First-principles data

Formula & Symmetry & System & Method & Remark & Result \\
\hline
trigonal Al$_{3}$Ni$_{2}$ & #164 & yttrium on the nickel site (YNi) & DFT-r2SCAN & - & Y site moment, m(Y) 0 Bohr magnetons; Ω$_{rel}$ 15.4 Å³; minimum Y-Ni distance 2.68 angstrom; minimum Y-Al distance 2.75 angstrom \\
F_O in amorphous In-Zn oxide (In:Zn = 1:3) & - & O site originally coordinated by three Zn (1.95, 1.99, 2.04 Å) and one In (2.08 Å), E$_{F}$ at the CBM, referenced to ½F$_{2}$ and ½O$_{2}$ & HSE06 (relaxed in HSE06) & a learned potential made the glass; not checked against measurements; one site in one model; may include the glass's own relaxation; includes a lasting rearrangement of the glass & E$_{f}$ (q = +1) -1.59 eV \\
the reaction CH3CH2O* → CH3CHO* + H* on Ni(111) & - & - & harmonic transition-state theory on optB88-vdW//rev-vdW-DF2 & the same calculation in rev-vdW-DF2 missed its lab check on barriers & decadic logarithm of the forward rate coefficient in s⁻¹ at 200 °C 4.7; decadic logarithm of the forward rate coefficient in s⁻¹ at 300 °C 6.2; decadic logarithm of the forward rate coefficient in s⁻¹ at 400 °C 7.2; base-10 logarithm of the per-site reverse rate constant in s⁻¹ at 300 °C and unit coverages 7.7 \\
amorphous In-Ga-O with In:Ga = 3:1 & - & O atom (bonded to 1 In and 2 Ga; 3.26 Å from the defect) at interstitial H (charge -1; as a hydroxyl; nearest metals In at 2.5 Å, In at 2.5 Å, In at 2.6 Å, In at 2.8 Å and In at 3.2 Å) & HSE06 on r²SCAN geometries & such values missed their lab check; a learned potential made the glass; metals trap two of the electrons, and in HSE06 such forms are almost never as stable as charge +1; includes a lasting rearrangement of the glass & oxygen-17 quadrupolar coupling C_Q 6.42 MHz \\
aqueous [La(C2H4NO2)2(H2O)5]⁺ & - & capped square antiprismatic, singlet, ligand bound by 2 amine N and 2 carboxyl O; ligand, in any protonation state: glycinate & ωB97M-V/SMD//B3LYP-D4 with 12 explicit outer waters & - & net intrinsic atomic orbital charge of the outer-sphere water molecules 0.02 e \\
gas-phase ligand-exchange reaction BH(CH$_{3}$)$_{2}$ + SiH$_{4}$ → BH$_{2}$CH$_{3}$ + SiH$_{3}$CH$_{3}$ & - & - & r²SCAN-D4//ωB97X-D3(BJ) & not checked against measurements & enthalpy of the singlet transition state relative to the separated reactants at 298 K 83.0 kJ/mol \\
oxygen vacancy with an added hydrogen atom near the interface of amorphous SiO$_{2}$ deposited on β-Ga$_{2}$O$_{3}$($\bar{2}$01) & - & 1.0 Å deep, β-Ga$_{2}$O$_{3}$ side of interface 1 & DFT-r2SCAN & one site in one model; the passivant doesn't stay bonded at the defect; its depth differs with its charge; not checked against measurements & dissociation energy for release of a free H atom, defect charge q = +1 in both initial and final states 4.35 eV; binding energy (positive if bound) relative to a free H atom (Fermi level at the CBM of β-Ga2O3) 2.74 eV \\
RuAl(110) surface without adsorbates & - & recoil ejection of Ru from the surface, kick along the outward normal to the Ru atom, which has 4 Ru-Ru and 6 Ru-Al bonds to the surface and is outermost, 1.00 nm² cell at 0 K, one trajectory after a recoil of 7.863 eV & r²SCAN molecular dynamics & - & elevation of Ru relative to its starting height at an elapsed time of 153.13 fs 3.54 angstrom; elevation of Ru relative to its starting height at an elapsed time of 203.77 fs 4.03 angstrom \\